Calculated properties

crystal, symmetry, case, method, remark, "E_rel (reference: P1 ordering, 89% unlike pairs) [meV per atom]"
Te4Se5, No. 1, "P1 ordered phase, 67% dissimilar pairs", GGA-PBE, doubtful: it includes the strain energy of another functional's geometry, 11.32